DFT results

DFT-r2SCAN run on Ba2SeS5 (C2) finished: enthalpy of formation = -1.27 eV atom⁻¹